Computed values

LAK predicts that SrSbO3 (C2/m, No. 12) (remark: doubtful) has a direction-averaged hole mass mh (harmonic mean) of 0.862 mₑ.
r²SCAN predicts that TiHfSiGeO8 (Imm2, No. 44) has a direction-averaged hole mass mh (harmonic mean) of 1.658 mₑ.
PBEsol gives InAl2GaP3As (Pm) a direction-averaged hole mass mh (harmonic mean) of 0.287 mₑ, a Voigt–Reuss–Hill shear modulus of 40.33 GPa, a Hill-averaged Young's modulus of 103.0 GPa, a ΔH_mix relative to InGa3P3As (Pm) and InAl3P3As (Pm) of -1.622 meV per atom, a Poisson's ratio (Hill) of 0.277 and a Vickers hardness (empirical model) of 6.090 GPa.
GLLB-SC predicts that Sn2HgZnTl4S8 (P2, No. 3) has a direction-averaged hole mass mh (harmonic mean) of 0.960 mₑ.